Calculated properties

EAM (force field) predicts that σ-Ta2Al (P42/mnm) (uniaxial [110] strain of +1%, laterally clamped) has an energy relative to the unstrained cell of 1.235 meV/atom and a uniaxial stress, positive in tension of 2.152 GPa. SevenNet-0 (machine-learned potential) gives WMo7N8 (P2/m) (-0.5% biaxial strain in the (100) plane) an energy relative to the unstrained cell of 0.871 meV/atom and a mean in-plane stress, positive in tension of -2.762 GPa. CHGNet 0.3.0 (machine-learned potential) gives scandium gallium aluminum oxide (ScGaAl2O6) (R3) (under biaxial strain of +4.5% in the (0001) plane, other dimensions fixed) an energy relative to the unstrained cell of 55.08 meV/atom and a mean in-plane stress, positive in tension of 19.09 GPa. MACE-MPA-0 (machine-learned potential) gives manganese telluride (MnTe) (P63/mmc) (under +2.25% shear between [0001] and [11-20]) an energy relative to the unstrained cell of 0.948 meV/atom and a shear stress of 0.565 GPa. DFT-PBEsol predicts that Cs2SnI6 (Fm-3m) (+2% uniaxial strain along [001], other dimensions held) has an energy relative to the unstrained cell of 0.671 meV/atom and a uniaxial stress, positive in tension of 0.268 GPa. PET-OMat-S (machine-learned potential) predicts that Ge3SiC (R3m) (-3% uniaxial strain along [0001], other dimensions held) has an energy relative to the unstrained cell of 10.80 meV/atom and a uniaxial stress, positive in tension of -6.393 GPa. PET-OMat-S (machine-learned potential) predicts that MnFeCo3Ni3 intermetallic (P-4m2) (+2.4% (001) biaxial strain) has an energy relative to the unstrained cell of 5.642 meV/atom and a mean in-plane stress, positive in tension of 3.277 GPa. PET-OMAD-S+D3(BJ) (machine-learned potential) predicts that Cd3AlGaSnO8 (Cm) (+2% biaxial strain in the (010) plane, other dimensions held) has an energy relative to the unstrained cell of 10.79 meV/atom and a mean in-plane stress, positive in tension of 6.721 GPa. DFT-PBEsol gives Hf2TiGeO8 (P2) (uniaxial [001] strain of +1.5%, laterally clamped) an energy relative to the unstrained cell of 1.664 meV/atom and a uniaxial stress, positive in tension of 3.220 GPa. DFT-PBE predicts that CaCl2-type PtO2 (-2.4% (001) biaxial strain) has an energy relative to the unstrained cell of 15.55 meV/atom and a mean in-plane stress, positive in tension of -9.358 GPa. DFT-PBEsol predicts that cubic AgTaO3 (under biaxial strain of -3% in the (001) plane, other dimensions fixed) has an energy relative to the unstrained cell of 44.49 meV/atom and a mean in-plane stress, positive in tension of -20.37 GPa. PBEsol+D3 predicts that SnSi2O6 (C2) (uniaxial strain ε = +3% along [100]) has an energy relative to the unstrained cell of 1.158 meV/atom and a uniaxial stress, positive in tension of 1.002 GPa. SevenNet-l3i5 (machine-learned potential) predicts that CdMnO2 (R-3m) (-1.2% biaxial strain in the (0001) plane) has an energy relative to the unstrained cell of 2.013 meV/atom and a mean in-plane stress, positive in tension of -2.154 GPa. PET-MAD-S 1.6 (machine-learned potential) gives mercury sulfide (HgS) (P63mc) (+1.5% (0001) biaxial strain) an energy relative to the unstrained cell of 3.012 meV/atom and a mean in-plane stress, positive in tension of 1.242 GPa. SevenNet-0 (machine-learned potential) gives indium aluminum arsenide (In3Al2As5) (Cm) (-0.75% (001) biaxial strain) an energy relative to the unstrained cell of 0.752 meV/atom and a mean in-plane stress, positive in tension of -0.595 GPa. CHGNet 0.3.0 (machine-learned potential) gives nickel vanadium arsenide (NiVAs2) (Pmn21) (uniaxial strain ε = -1.6% along [100]) an energy relative to the unstrained cell of 0.359 meV/atom and a uniaxial stress, positive in tension of -0.525 GPa. DFT-PBE gives beryllium palladium fluoride (BePdF6) (R-3) (under biaxial strain of -3.6% in the (0001) plane, other dimensions fixed) (remark: doubtful) an energy relative to the unstrained cell of 13.31 meV/atom. PET-OMAD-S (machine-learned potential) predicts that hafnium zirconium titanium nitride (Hf3ZrTiN5) (Imm2) (under +6.75% shear between [010] and [100]) has an energy relative to the unstrained cell of 16.20 meV/atom and a shear stress of 6.729 GPa. DFT (LDA) gives Al6PAs3Sb2 (Pmm2) (uniaxial strain ε = -1.2% along [010]) an energy relative to the unstrained cell of 1.129 meV/atom and a uniaxial stress, positive in tension of -1.224 GPa. TPSS predicts that BiSbO4 (Cmmm) (uniaxial strain ε = +0.8% along [010]) has an energy relative to the unstrained cell of 0.571 meV/atom and a uniaxial stress, positive in tension of 1.752 GPa. DFT-PBEsol predicts that ThGa2 intermetallic (I41/amd) (under biaxial strain of +1.6% in the (001) plane, other dimensions fixed) has an energy relative to the unstrained cell of 7.847 meV/atom and a mean in-plane stress, positive in tension of 3.476 GPa. PET-OMAD-S (machine-learned potential) gives GeSi3O8 (P3) (-2.4% (0001) biaxial strain) an energy relative to the unstrained cell of 3.713 meV/atom and a mean in-plane stress, positive in tension of -1.597 GPa. rigid-ion Morse (force field) predicts that barium strontium titanium oxide (Ba2SrTi3O9) (Pmm2) (uniaxial strain ε = -1.2% along [001]) (remark: doubtful) has an energy relative to the unstrained cell of 0.827 meV/atom and a uniaxial stress, positive in tension of -1.777 GPa. optB88-vdW predicts that aluminum niobium telluride (AlNbTe4) (I222) (under +6.75% shear between [010] and [001]) has an energy relative to the unstrained cell of 4.011 meV/atom and a shear stress of 0.531 GPa. DFT-PBEsol predicts that molybdenum cobalt boride (MoCo2B4) (Immm) (under biaxial strain of +3% in the (010) plane, other dimensions fixed) (remark: doubtful) has an energy relative to the unstrained cell of 32.37 meV/atom. GFN1-xTB (tight binding) gives In5P4Sb (R3m) (+1% (11-20) biaxial strain) an energy relative to the unstrained cell of 1.302 meV/atom and a mean in-plane stress, positive in tension of 0.999 GPa. PET-MAD-S 1.6+D3(BJ) (machine-learned potential) predicts that NaSbBr2Cl2 (Pm) (+3% (100) biaxial strain) has an energy relative to the unstrained cell of 5.504 meV/atom and a mean in-plane stress, positive in tension of 0.944 GPa. rigid-ion Morse (force field) predicts that monoclinic ZrO2 (P21/c) (+2.25% biaxial strain in the (001) plane) has an energy relative to the unstrained cell of 19.46 meV/atom and a mean in-plane stress, positive in tension of 11.51 GPa. PET-OMat-S (machine-learned potential) gives indium gallium arsenide (In2Ga3As5) (R3m) (+1% (0001) biaxial strain) an energy relative to the unstrained cell of 1.842 meV/atom and a mean in-plane stress, positive in tension of 1.110 GPa. SevenNet-l3i5 (machine-learned potential) predicts that CdPO3 (R3) (uniaxial strain ε = +1.2% along [0001]) has an energy relative to the unstrained cell of 0.197 meV/atom and a uniaxial stress, positive in tension of 0.293 GPa. Tersoff (force field) gives Ge7Si (P3m1) (-2.25% uniaxial strain along [11-20]) an energy relative to the unstrained cell of 5.087 meV/atom and a uniaxial stress, positive in tension of -3.223 GPa. DFT-PBE predicts that a freestanding sheet of HfTiAs2Br2 (biaxial in-plane strain ε = +4%) has an energy relative to the unstrained cell of 22.12 meV/atom and a mean in-plane stress, positive in tension of 2.138 N/m.